crystal, symmetry, case, method, remark, result
amorphous Al2O3 film on amorphous In3GaZn2O8, -, Ga atom (bonded to 4 O at 1.81 to 1.91 Å; 3.0 Å from the defect's centre; 2.1 Å into the amorphous In3GaZn2O8 from the interface) at an O vacancy (charge +2; 0.6 Å into the amorphous In3GaZn2O8 from the interface) in a stack, PBEsol ΔSCF on HSE06 geometries, atoms' shifts narrowly missed their lab check; one small model of the interface; includes a wider rearrangement of the stack; atoms move off their sites, ΔE_B(Ga 2p) referenced to the average line position inside the a-In3GaZn2O8 layer without the defect 0.42 eV; initial-state contribution to the Ga 2p core-level shift relative to the mean line position inside defect-free amorphous In3GaZn2O8 0.41 eV; final-state contribution to the Ga 2p core-level shift relative to the mean line inside defect-free amorphous In3GaZn2O8 0.01 eV
N replacing O near the interface between an Al2O3 overlayer and GaN(0001), -, "1.1 Å into the amorphous Al2O3 from interface 2, the N face, (000-1), of GaN against Al2O3, at a site bonded to 3 Al, Fermi level at the VBM of GaN, against N2 molecules and O2 molecules", hybrid DFT (HSE06), one site in one model; not checked against measurements, formation energy of the +1 charge state 4.18 eV; formation energy of the 0 charge state 4.80 eV; formation energy of the -1 charge state 6.72 eV
bare α-Al2O3(0001), -, "O atom (bonded to C, and to Al of the surface; O-C 1.24 Å, O-surface Al 1.95 Å) of intact adsorbed dicobalt hexacarbonyl tert-butylacetylene, coverage 0.73 per nm²", r²SCAN ΔSCF on r²SCAN+rVV10 geometries, not checked against measurements; a bond of the surface opens, initial-state part of the O 1s shift (relative to O bonded to C in gaseous CCTBA) -1.03 eV
half-monolayer (2×1) phase of O in triply coordinated sites on Mo(110), -, "C atom (bonded to 2 H and 2 C; one of 2 alike) of intact adsorbed BuNH2, surface concentration Γ = 0.89 nm⁻²", r²SCAN ΔSCF on r²SCAN+rVV10 geometries, not checked against measurements, "initial-state part of the C 1s shift (relative to C bonded to 2 H and 2 C in gaseous BuNH2, a mean over 2 such atoms, after adding the adsorbate-free surface's work function) 1.17 eV"
reaction Ru(PhEt)(chd)* → Ru(cyclo[CH2CHCHCHCHCH])(PhEt)* + H* on Ru(10-15) precovered with 11.8 H per nm², -, "1.69 nm² cell, PhEt: ethylbenzene, chd: 1,3-cyclohexadiene", rev-vdW-DF2, "this method missed its lab check on clean surfaces' barriers; the barrier may be too low, as DFT didn't follow the whole path", "transition-state energy relative to that on the clean surface, both referenced to the gas phase 1.79 eV"
titanium silicide (TiSi), "Pnma, orthorhombic", "vacancy-mediated tin diffusion, substituting for Si, with an Si vacancy partner, cell setting b < c < a, rich conditions bounded by the elemental phases or by spontaneous vacancy formation, other compounds neglected", DFT (r2SCAN), this method missed its lab check; diffusion in real samples may be far faster, activation energy for diffusion including vacancy formation in the titanium-rich limit 4.25 eV; activation energy for diffusion including vacancy formation in the silicon-rich limit 5.86 eV
diamond cubic Si, -, "bismuth–vacancy pair (E center) (V_Si–Bi_Si), charge -1, spin 1, about C3v symmetry, nucleus: Si with 3 Si at 2.34 to 2.36 Å, with the most spin, mean of 3 alike", r²SCAN on HSE06 geometries, -, local spin population from Voronoi analysis 0.341 electrons
"bare θ-TaN(0001), ending in Ta", -, "ordered monolayer of the carboxylic acid C9H18O2 (R-COOH → RCOO* + ½ H2, R = octyl), 4.48 molecules per nm², 1 per cell", BEEF-vdW on rev-vdW-DF2 geometries, "not checked against measurements; the uncoated surface has a lower, rebuilt form; a carboxylate has bent over, and binds through its carbon too", SAM formation energy per molecule vs the unfunctionalized surface and gas-phase precursor (negative if exothermic) -2.96 eV